Within MS-B86bl, the (001) surface of Sc$_{2}$ZrN$_{3}$ in Immm (4.8-Å-thick slab) is found to have a vacuum work function of 2.0 eV.